Simulation summary

| Crystal | Space group | Theory | Relative total energy (P$\bar{4}$2m phase taken as zero) [meV atom⁻¹] |
|---|---|---|---|
| ZnAl$_{2}$Se$_{4}$ | I$\bar{4}$2m, #121 | MS1 | -1.34 |